Ge4Sb2Te7 (R-3m): calculated and measured properties

Density. Calculations give 6.34 g/cm³ with r2SCAN+rVV10 and 6.31 g/cm³ with r2SCAN+D4. Experiment gives 6.408 g/cm³ (trigonal, calculated from lattice parameters).

Lattice constant c. Calculations give 72.6 Å with r2SCAN+rVV10. In the lab it is 72.79 Å (trigonal).

Formation energy. Calculations give -0.057 eV/atom with r2SCAN+D4, -0.108 eV/atom with rev-vdW-DF2 and -0.066 eV/atom with r2SCAN+rVV10. Measurements give -134.9 kJ/mol, or -0.10755 eV/atom (formation enthalpy, layered tetradymite-like, 298 K, silver-saturated, extrapolated from 455-505 K, EMF of galvanic cells).

Lattice constant a. Calculations give 4.23 Å with r2SCAN+rVV10. Measurements give 4.207 Å (trigonal).